DFT results

[HSEsol] bismuth, (11-20) slab, thickness ≈ 14 Å, Sn substituted for the outermost Bi (remark: doubtful: this k-mesh is coarse for a metal): electron work function = 4.16 eV
[PBE+D3(BJ)] S1 Se5 Sn2 Ti1 in Cm, #8, tin-site antimony (Sb_Sn) (next to 1 S and 5 Se), sublattice concentration 1/6: unit-cell edge length a = 13.41 Å, lattice constant b = 3.675 Å, lattice constant c = 8.863 Å, mean dopant–neighbour distance over the 6 closest atoms = 2.721 Å, per-atom volume change ΔV/V0 = 0.392 %